DFT results

According to PBEsol, K₂B₄BiPO₁₂ (P1̄) has an alloy formation enthalpy from the R3̄ parent compounds KB₂BiO₆ and KB₂PO₆ of 22.82 meV/atom.